Computed values

* monoclinic NiMnCl2I2 (space group Cm): rev-vdW-DF2 shortest bond length from Mn to its first coordination sphere 2.492 Å, longest center-to-vertex distance in the Mn coordination polyhedron 2.530 Å